[rev-vdW-DF2] Al(CH3)2 adsorbed on Al/Ni-terminated NiAl(110) precovered with 1.2 iPr-amd per nm², 1.64 nm² cell, iPr-amd: N,N'-diisopropylacetamidinate (remark: this method missed its lab check on clean surfaces): formation energy w.r.t. Al(s) + CH4(g) + H2(g) = 0.26 eV
[optB88-vdW//rev-vdW-DF2] AlH2 adsorbed on Al/Ru-terminated RuAl(110) (remark: the same calculation in rev-vdW-DF2 missed its lab check): formation energy using bulk aluminum and the gas-phase H2 molecule as references = -1.84 eV
[HSE06] H interstitial in amorphous In-W-O (In:W = 14:1), mean over 12 sites with 2 In in the first shell, EF at the CBM, with respect to ½H2 (remark: a learned potential made the glass; not checked against measurements; single trapped electrons weren't searched, and may be lower in hybrids): energy of formation at charge -1, taking only the hydride form for charge -1 = 1.28 eV
[rev-vdW-DF2] adsorbed SiH3 on the Ni-terminated δ-phase Ni2Si(100) slab (lattice parameters b < a < c) with a preadsorbed Si coverage of 13.4 nm⁻², in-plane cell area 1.05 nm² (remark: this method missed its lab check on clean surfaces; the surface itself rearranges): ΔEf [SiH4(g)/H2(g) reference] = -0.90 eV, ΔΔE_ads vs. clean surface (positive = weaker binding) = 0.97 eV
[optB88-vdW//rev-vdW-DF2] O atom adsorbed on Ir(211) precovered with 1.6 methylcyclopentadienyl (MeCp) groups per nm², in-plane cell area 1.82 nm² (remark: the same calculation in rev-vdW-DF2 missed its lab check on clean surfaces): ΔEf [H2O(g)/H2(g) reference] = -0.28 eV
[rev-vdW-DF2] AlCl3I adsorbed on Al/Cu-terminated η2-CuAl(001) (axes b < c < a) (remark: this method missed its lab check; some starts fell apart, so it may be short-lived): formation energy referenced to solid Al and gas-phase HCl, HI and H2 = -6.78 eV
[optB88-vdW//rev-vdW-DF2] CHCHC adsorbed on Al-terminated D023-ZrAl3(110) (remark: the same calculation in rev-vdW-DF2 missed its lab check): ΔEf [CH4(g)/H2(g) reference] = 3.51 eV
[HISS] S_O defect near the amorphous HfO2/1L MoS2 interface, 1.4 Å into the amorphous HfO2 from interface 2, at a site bonded to 3 Hf, Fermi level at the VBM of monolayer MoS2, against orthorhombic S8 and O2 molecules (remark: one site in one model; includes a wider rearrangement of the stack; its depth differs with its charge; not checked against measurements): defect formation energy in charge state +4 = -2.85 eV
[HISS] near-interface C_Si defect in SiO2/4H-SiC(11-20), 2.0 Å into the amorphous SiO2 from interface 2, at a site bonded to 1 C + 3 O, Fermi level at the VBM of 4H-SiC, against graphite and Si (remark: one site in one model; not converged with the cell's size; not checked against measurements): defect formation energy in charge state -2 = 14.06 eV
[HSE06] H_i near the a-Al2O3/a-SiO2 interface, z = 1.5 Å into a-Al2O3 (z = 0 at interface 1), nearest bonded atoms 1 O at q = +1 and 2 Al at q = -1, εF = ε_VBM of a-Al2O3, μ set by molecular H2 (remark: one site in one model; the H stays a proton, with its electrons on the stack's own atoms; not checked against measurements): defect formation energy in charge state 0 = 2.24 eV
[r2SCAN] PtAl2 [Fm-3m], neutral Al vacancy, rich limits set by the pure elements or spontaneous vacancies, ignoring other compounds (remark: not checked against measurements): energy of formation at Pt-rich chemical potentials = 1.02 eV, energy of formation at Al-rich chemical potentials = 2.47 eV
[optB88-vdW//rev-vdW-DF2] NH2NH on EtCp-precovered Rh(111) (1.9 EtCp/nm²), in-plane cell area 1.57 nm² (remark: the same calculation in rev-vdW-DF2 missed its lab check on clean surfaces): ΔEf [NH3(g)/H2(g) reference] = 0.97 eV